Formula  Symmetry  System  Method  Result
Hf2FeCo  P4/mmm  -  r²SCAN  unscreened plasma energy of free electrons 4.90 eV; lowest plasmon 18.67 eV; sunlight absorbed by an opaque piece 49 %; daylight through a 10 nm film 23 %; width of hyperbolic range 0.00 eV; mean interband ε2 from 800 to 2500 nm 15
Au1 Sc1 Sr1  P4/nmm  -  r²SCAN  reflectance (450 nm) 47 %; reflectance (550 nm) 46 %; reflectance (633 nm) 49 %; reflectance (650 nm) 49 %
HgSb2Se2Cl2  C2/m  -  r²SCAN+rVV10  electron mass (at 29° from the normal to the ab plane) 0.076 m_e; electron mass (along b) 0.87 m_e; electron mass (at 7° from [10−1]) 0.88 m_e
BaSe2  C2/c  -  r²SCAN+rVV10  mean Bader charge (Ba) 1.46 e; mean Bader charge (Se) -0.73 e
Cl2 O6 Pb3 Se2  C2/c  -  r²SCAN  mean electron mass 0.48 m_e
Gd1 I6 K1 Rb2  C2  -  r²SCAN+rVV10  nearest neighbours (Gd–I) 3.06 Å; nearest neighbours (K–I) 3.45 Å; nearest neighbours (Rb–I) 3.56 Å
Ba3LaS4  P2/c  -  r²SCAN+rVV10  field gradient Vzz (La) 1.25 ×10²¹ V/m²; field gradient's asymmetry (La) 0.98; quadrupole coupling size (La) 6.22 MHz; highest NQR line (La) 1.20 MHz
Sc2SbSe  P-6m2  121Sb Mössbauer spectrum  r²SCAN  isomer shift against InSb (Sb) 1.52 mm/s; quadrupole coupling (Sb) -0.38 mm/s; field gradient Vzz (Sb) 0.87 ×10²¹ V/m²; field gradient's asymmetry (Sb) 0.00
Fe1 Mn5 Nb6  Immm  -  r²SCAN  electrons per atom (filled shells, Nb 4d) 4.3; band centre from the Fermi level (filled shells, Nb 4d) -2.76 eV; electrons per atom (filled shells, Mn 3d) 5.9; band centre from the Fermi level (filled shells, Mn 3d) -1.90 eV; electrons per atom (filled shells, Fe 3d) 6.8; band centre from the Fermi level (filled shells, Fe 3d) -2.16 eV
Cr2 Mo1 V2  R$\bar{3}$m  -  r²SCAN  mean interband ε2 from 800 to 2500 nm 49
Bi2 Cu2 O4 Sr1 Te2  I4/mmm  -  r²SCAN+rVV10  states at the Fermi level per eV per atom of its element (Te 5p) 0.57
Sr2 Te4 Zr1  Pbam  -  r²SCAN+SOC  valence spin splitting 0.00 meV; valence spin splitting coefficient α 0.00 eV Å; conduction spin splitting 0.00 meV; conduction spin splitting coefficient α 0.00 eV Å